non-crystalline ZnSnO3, reaction Sn-O + NH3 → Sn-NH2 + H-O of one molecule with one Sn-O bond, one 2.06 Å bond taken as typical, Sn (attacked, 6 O neighbours) and O (leaving, 2 Zn and 2 Sn neighbours at 91°, 98° and 104° to the bond), molecule at the site, pre-reaction; r2SCAN+rVV10 (remark: a learned potential made the glass; other bonds change too); net atomic charge on the attacked Sn (Bader): 2.53 e; partial charge (Bader) on the leaving O: -1.27 e; QTAIM charge of the molecule's N atom: -1.43 e; net atomic charge of the transferred H from Bader analysis: 0.45 e